Calculations on In2Ga3AsBi4 in R3m with DFT-r2SCAN yield a ρ_calc of 6.880 g/cm³, an average nearest-neighbour interatomic distance of 2.703 angstrom, a lattice parameter a of 4.522 angstrom, a lattice constant c of 55.19 angstrom and a mean distance between the bismuth site and the 4 closest atoms of 2.795 angstrom.
With DFT-r2SCAN, we obtain for VAg3 in Pm-3m, No. 221 a ρ_calc of 8.986 g/cm³, an average nearest-neighbour interatomic distance of 2.903 angstrom, a lattice parameter a of 4.106 angstrom and a mean distance between the silver site and the 12 closest atoms of 2.903 angstrom.